Simulation summary

Mo1 S7 Se3 W4 [Cm, monoclinic], 2D sheet, 2-layer-thick film / LDA / theoretical band gap 1.23 eV
beta-BiFeO₃ (100) surface, 5.5 Å thick layer / HSE (remark: not the ground state) / surface energy 0.51 J/m²
Cr2 Mo1 N2 Nb1 [P4mm, tetragonal], V_N⁰ (next to 1 Cr, 4 Mo and 1 Nb), 24-atom cell, μ_i = μ_i(pure element) / LAK (remark: doubtful: it includes the strain energy of another functional's geometry) / formation energy 0.83 eV
TiClI2 [Ama2] / rVV10 / density of states within about 0.4 eV of the Fermi level 0.934 states/eV per atom / spin polarisation near the Fermi level 24.41 % / largest spin moment on one atom 0.147 μB
Ni6 Pt5 V1 (001) surface [Immm, orthorhombic], 16.9 Å thick layer / HISS (remark: doubtful: it includes the strain energy of another functional's geometry) / surface energy 2.06 J/m²
Rh2 Sc3 (0001) surface [P-3m1, trigonal], 11.0 Å thick layer / PET-OMat-S (machine-learned potential) / surface energy 0.87 J/m²
Mo3 Ta2 (0001) surface [R-3m, rhombohedral], 13.9 Å thick layer / r²SCAN+SOC / work function 3.78 eV
Cd2 O6 W1 Zn1 [P2₁/c, monoclinic], Sb_Zn, on 1 of 4 sublattice sites / GGA-PBEsol / substitution energy 2.18 eV
TiP-type ZrP, S_P (site 1 of 2), on 1 of 16 sublattice sites / GGA-PBEsol / substitution energy -0.34 eV
B2 SmRh / OFR2 / net magnetic moment 2.68 μB per atom
Co5 Fe1 (10-10) surface [P-3m1, trigonal], 6.8 Å thick layer / HSE (remark: doubtful: it includes the strain energy of another functional's geometry) / surface energy 3.47 J/m²
Cr4AuGeC2 [P-6m2] / HSEsol (remark: doubtful: a missing or small moment may come from starting with too little spin, or none) / density of states within about 0.4 eV of the Fermi level 0.567 states/eV per atom
Pt2Ni [I4/mmm], (001) surface, 16.5 Å film / r²SCAN / net magnetic moment 0.60 μB per atom
As3 Mg1 Ni6 P1 [P-6m2, hexagonal] / MACE-MPA-0 (machine-learned potential) / formation energy -0.37 eV per atom
Be1 Hg5 Te6 (010) surface [Cm, monoclinic], 6.7 Å thick layer / HSEsol / theoretical band gap 1.67 eV
Ba2 In3 Pd4 Zn1 [C222, orthorhombic] / r²SCAN / lattice constant a 6.774 Å / lattice constant b 6.810 Å / lattice constant c 10.41 Å